Simulation summary

surface reaction cyclo[CH(O)CHCHCHCHCH](ads) → C₆H₆(ads) + O(ads) on Ru(0001)
functional: rev-vdW-DF2
remark: this method missed its lab check
activation barrier from the adsorbed reactant: 0.45 eV

the product complex of the gas-phase ligand exchange RuCl4 + AlH3 → RuHCl3 + AlH2Cl, singlet
functional: ωB97X-D3(BJ)
Al-Cl distance (bond that the reaction forms): 2.08 Å
Al-Cl Mayer bond order (bond that the reaction forms): 1.22

bare TiN(100), bis(tert-butylimido)bis(dimethylamido)molybdenum adsorbed on a full inhibitor layer of 3-hexyne (bound by hexyne → C6H9* + ½ H2; 2.8 per nm²), less one molecule per cell,, 1.78 nm² cell
functional: transition-state theory on r2SCAN+rVV10
remark: not checked against measurements; with estimated vibrations
Arrhenius activation energy of molecular desorption (250 °C): 0.95 eV
log10 of the prefactor of molecular desorption in s⁻¹ (250 °C): 19.7
log10 of the rate constant of molecular desorption in s⁻¹ (150 °C): 8.3
log10 of the rate constant of molecular desorption in s⁻¹ (250 °C): 10.5
log10 of the rate constant of molecular desorption in s⁻¹ (350 °C): 12.0

the gas-phase dissociative electron attachment e⁻ + TaCl4(NEt2) → TaCl4 + NEt2⁻
functional: PBE0-D3(BJ)//ωB97X-D3(BJ)
remark: not checked against measurements
thermochemical threshold energy at 0 K: 2.64 eV

oxygen interstitial defect in amorphous In-Ga-Zn oxide of metal composition In:Ga:Zn = 2:1:1, at a site where it rests at charge 0 as a peroxide ion, with O bonded to In at 2.12 Å, In at 2.22 Å, and O bonded to Zn at 2.01 Å, In at 2.16 Å
functional: DD-PBE0
remark: a learned potential made the glass; not checked against measurements, and a related check on crystals missed; a single hole may be bound too weakly; one site in one model
effective correlation energy U: -1.23 eV

single Ti adatom on suspended single-layer 1H-MoS₂ containing one S vacancy in its upper face, at 6% biaxial tension, where it lands from above
functional: r2SCAN+rVV10
remark: this method missed its lab check
height above the sheet's mid-plane: 1.23 Å

Nb2N [P-31m], Ru migration by the vacancy mechanism, on Nb's site, paired with a vacancy of Nb
functional: RPBE on r2SCAN geometries
remark: not checked against measurements; a structure wasn't relaxed in its final electronic state; activation energies built on it missed their lab check
migration barrier (within the (001) plane): 2.83 eV
upper bound on the migration barrier (in all three dimensions): 3.32 eV
top of the highest hop in which the guest moves (above the lowest guest-vacancy pair): 2.83 eV

gas-phase reaction ZnH → Zn + H
functional: PBE0-D3(BJ)
Zn-H distance to the leaving ligand in the reactant: 1.599 Å
total Wiberg-Mayer bond order to the leaving ligand: 0.59
relaxed force constant of the bond that breaks: 145 N/m
Bader charge on the leaving ligand in the reactant: -0.32 e
electronic dissociation energy to unrelaxed fragments: 98 kJ/mol

fluorine interstitial defect in amorphous In-Ga-Zn oxide of metal composition In:Ga:Zn = 1:4:1, at a site where it rests at charge -1 as a fluoride ion, with F bonded to Ga at 2.06 Å, In at 2.14 Å, Fermi level at the conduction band minimum, against ½F2
functional: DD-PBE0
remark: a learned potential made the glass; not checked against measurements; one site in one model
formation energy (charge -1): -3.87 eV

SiH₂Cl₂ on Si(111) terminated by one CH₃ group per surface Si atom, coverage 0.87 per nm², intact
functional: HSE06-D3//r2SCAN+rVV10
remark: not checked against measurements
adsorption energy (negative if bound): -0.31 eV

multilayer MoS₂ with 6 layers ordered AbA, BcB, CaC, AbA, BcB, CaC from the bottom up, sites lettered from the bottom, anions in capitals
functional: DFT-LDA
remark: not checked against measurements
valence band maximum relative to the vacuum above: -5.533 eV
conduction band minimum relative to the vacuum above: -4.889 eV

monoclinic InGaZnO₄ [#10], manganese incorporated on the gallium sublattice (Mn_{Ga}), with its cations ordered, in its lowest form at each charge
functional: r2SCAN meta-GGA
remark: the supercell may bias an open shell's anisotropy; not checked against measurements
slope of the formation energy with tensile biaxial strain in the (001) plane (charge -1, Fermi level at the valence band top): -109 meV/%
slope of the formation energy with tensile strain under uniaxial stress along [100] (charge -1, Fermi level at the valence band top): -11 meV/%

the gas-phase ion-pair formation e⁻ + RuMeCl2 → RuCl2⁻ + CH3⁺ + e⁻
functional: ωB97M-V//ωB97X-D3(BJ)
remark: not checked against measurements
thermochemical threshold energy at 0 K: 8.84 eV

bare NiAl (110) substrate, surface Ni atom (bonded to 6 Al and 4 Ni, and to Si of the adsorbate; 0.1 Å below the adsorbate-free surface's top heavy atom) beside reacted SiH(NMe2)3 (split into C6H18N3Si (on Al and Ni) and H (on Ni)), coverage 1.08 per nm²
functional: PBEsol ΔSCF on r2SCAN+rVV10 geometries
remark: its lab check passed, but had no case like this; other products may be lower
core-level Ni 2p3/2 binding energy (from the Fermi level, calibrated to one measured line): 853.31 eV
core-level Ni 2p3/2 binding-energy shift (relative to the substrate's own line): 0.44 eV

non-crystalline HfO₂ with an adsorbate-free surface, reaction Hf(NMe2)4 → Hf(NMe2)3* + NMe2* (dissociative adsorption), 1.19 nm² cell
functional: r2SCAN+rVV10
remark: one patch of a glass that a learned potential made; the saddle covers only a later part of the step; the saddle may be that of another motion; so low a frequency is only rough
lower bound on the transition state's imaginary frequency: 40 cm-1

MeOH adsorbed on hydroxylated bixbyite In2O3(111), with 3.4 bridging OH per nm², coverage 0.56 per nm², intact
functional: rev-vdW-DF2//r2SCAN+rVV10
remark: not checked against measurements
adsorption energy (negative if bound): -1.04 eV

hexagonal Sc [#194], slip by 1/3[1̄21̄0] on the (101̄1) plane
functional: r2SCAN meta-GGA
remark: not checked against measurements
unstable stacking fault energy (relaxed only along the normal): 544 mJ/m²
fraction of the slip at the energy's maximum (relaxed only along the normal): 0.5
greatest restoring stress (relaxed only along the normal): 5.68 GPa

SiO₂ on Si(001), model 2, Si dangling bond (backed by three Si, a model of the Pb1 centre) near the interface, 1.1 Å into the Si from interface 2, total charge +1, reaction: Si-H + H on an anion → bare Si + H2
functional: r2SCAN meta-GGA
remark: one path at one site in one model; the H2 is bound to the site; the same calculation in HSE06 missed its lab check
forward barrier: 0.55 eV
reverse barrier: 0.34 eV
reaction energy (final less initial state): 0.21 eV

surface reaction NH₂(ads) + O(ads) → NH(ads) + OH(ads) on Al/Co-terminated CoAl(110)
functional: optB88-vdW//rev-vdW-DF2
remark: the same calculation in rev-vdW-DF2 missed its lab check; a lower minimum lies just before the saddle
activation barrier from the separately adsorbed reactants: 0.96 eV

Co in place of Si at the Σ = 5 (310) symmetric tilt grain boundary (tilt axis [001]) in fluorite CoSi₂, one antisite atom per 0.89 nm²
functional: RPBE
remark: not checked against measurements; the antisite atom relaxes over 1 Å off that site
segregation energy from a substitutional site in bulk CoSi2 (negative if bound) (most stable site): -1.23 eV

Al(CH₃)₂Cl* + ScBr₃* → Al(CH₃)₂BrCl* + ScBr₂* on Al₃Sc(111) (Al/Sc termination)
functional: harmonic transition-state theory on RPBE//rev-vdW-DF2
remark: a lower path, on which other bonds change too, may exist; only an estimate, as no saddle converged
log10 of the forward rate constant in s⁻¹ (200 °C, per site at unit coverages): 1.3
log10 of the forward rate constant in s⁻¹ (300 °C, per site at unit coverages): 3.4
log10 of the forward rate constant in s⁻¹ (400 °C, per site at unit coverages): 4.9
log10 of the backward rate constant in s⁻¹ (300 °C, per site at unit coverages): 11.3

cubic MgO [#225], germanium incorporated on the magnesium sublattice (Ge_{Mg}), neutral
functional: PBEsol (partly with r2SCAN force constants) + T-matrix
remark: not checked against measurements
resonant phonon-scattering frequency: 4.6 THz

bare W(110) slab, full inhibitor layer of methanesulfonic acid (bound by MeSO3H → CH3SO3* + ½ H2), 1.48 nm² cell, 6.1 molecules per nm²
functional: rev-vdW-DF2//r2SCAN+rVV10
remark: r2SCAN+rVV10 missed its lab check on layers' densities and losses
mean reaction energy per molecule: -2.07 eV
reaction energy of putting back the most weakly held molecule: -0.67 eV

free-standing (010) slab of monoclinic (P21/c) ZrO₂ with 6 cation layers, in-plane lattice relaxed, with areas as cut, bare
functional: LDA on r2SCAN+rVV10 geometries
remark: not checked against measurements
surface energy (mean of both faces): 1.5 J/m2
energy relative to the bulk monoclinic (P21/c) phase: 415.0 meV per cation
magnitude of the difference between its faces' vacuum levels: 0.00 eV

gas-phase reaction TiF4(PMe3) → TiF4 + PMe3
functional: PBE0-D3(BJ)
Ti-P distance to the leaving ligand in the reactant: 2.698 Å
total Wiberg-Mayer bond order to the leaving ligand: 0.37
relaxed force constant of the bond that breaks: 60 N/m
Bader charge on the leaving ligand in the reactant: 0.18 e
electronic dissociation energy to unrelaxed fragments: 116 kJ/mol

bare Mo(110) slab, reaction MoO2(acac)2 → MoO(acac)2* + O* (MoO2(acac)2 = bis(acetylacetonato)dioxomolybdenum) at a full inhibitor layer of butanethiol (bound by BuSH → C4H9S* + ½ H2; 5.9 per nm²), 1.54 nm² cell, gas at 10 Pa
functional: transition-state theory on optB88-vdW//r2SCAN+rVV10
remark: not checked against measurements; from a constrained structure, not a true saddle; the final products' energy is unknown; with estimated vibrations
log10 of the net rate per site in s⁻¹, ignoring competing reactions (150 °C): -60.9
log10 of the net rate per site in s⁻¹, ignoring competing reactions (250 °C): -50.3
log10 of the net rate per site in s⁻¹, ignoring competing reactions (350 °C): -43.1

gas-phase dissociation Nb(NtBu)H3 → Nb(NtBu)H2 + H
functional: PBE0-D3(BJ)//ωB97X-D3(BJ)
remark: not checked against measurements
bond dissociation energy at 0 K: 2.91 eV

gas-phase protolysis RuCp2 + HI → RuCpI + CpH
functional: ωB97M-V//ωB97X-D3(BJ)
remark: this method missed its lab check on activation energies; the saddle lies below the separated products
activation enthalpy at 298 K (from separated reactants, singlet path): 125.3 kJ/mol

amorphous In-Ga oxide (In:Ga = 1:1), O atom (bonded to 4 In; 3.63 Å from the defect) at an O vacancy holding one H (charge +1; as H on metal; the missing O was bonded to 4 In; nearest metals In at 2.2 Å, In at 2.3 Å, In at 2.4 Å, In at 2.5 Å and In at 3.7 Å)
functional: HSE06 on r2SCAN geometries
remark: such values missed their lab check; a learned potential made the glass
quadrupole coupling C_Q of ¹⁷O: 2.11 MHz

beta-Si₃N₄ [#176], vacancy–magnesium defect pair (V_{N}–Mg_{Si}), charge -2, spin 1/2, on the N site with 3 Si at a mean 1.73 Å, about Cs symmetry, nucleus: N with 3 Si at 1.72 to 1.78 Å, 1.78 Å from the atom with the most spin
functional: HSE06 hybrid DFT
net p spin on the atom (in its PAW sphere): 0.006 electrons

germanium (100) surface in the 2×1 reconstruction with one hydrogen atom at each end of every dimer, etch step (*Ge)2(*GeH)GeH + CF2(g) → (*Ge)2GeH-CF2-*GeH (CF2 inserting into the Ge-Ge dimer bond), 1.28 nm² cell
functional: transition-state theory on HSE06-D3(BJ)//r2SCAN+rVV10
remark: r2SCAN+rVV10 missed its lab check on barriers
log10 of the rate of crossing the barrier in s⁻¹ (from the gas at 1 Torr, per free site, 25 °C): -10.0
log10 of the rate of crossing the barrier in s⁻¹ (from the gas at 1 Torr, per free site, 250 °C): -5.1
log10 of the rate of crossing the barrier in s⁻¹ (from the gas at 1 Torr, per free site, 600 °C): -2.4
log10 of the rate constant of crossing the barrier in s⁻¹ (from the adsorbed state, 25 °C): -1.8

gas-phase reaction Nb(NtBu)(NEt2)3 → Nb(NtBu)H(NEt2)2 + EtN=CHMe
functional: PBE0-D3(BJ)
magnitude of the transition state's imaginary frequency: 74 cm-1
C-H distance in the transition state (breaking bond): 2.088 Å
Nb-N distance in the transition state (breaking bond): 2.452 Å
Nb-H distance in the transition state (forming bond): 1.837 Å